Simulation summary

formula  symmetry  functional  remark  energy of mixing from BaO10 and SrO10 in the P4/mcc structure [meV/atom]
BaSrO20  P422  MACE-MPA-0 (machine-learned potential)  doubtful: it includes the strain energy of another functional's geometry  2.087